Computed values

P63mc 4H-SiC with 2.78% Ga occupancy of the C sublattice (1.3×10²¹ cm⁻³), periodically repeated neutral dopants, h site coordinated by 4 Si, r2SCAN lattice constants of the pristine host, site symmetry 3m, no SOC
functional: LAK on r2SCAN geometries
remark: not checked against measurements; another form is close in energy, and other methods may prefer it; one dopant per cell can't show mixed charge states
number of free charge carriers in the host bands per impurity atom: 0.00

ZnO (space group P63mc) doped with 2.6×10²¹ cm⁻³ S (6.25% of the O sublattice), periodic dopants in charge state q = 0, undoped lattice parameters from r2SCAN, w/o SOC
functional: TASK on r2SCAN geometries
remark: not checked against measurements
number of free charge carriers in the host bands per impurity atom: 0.00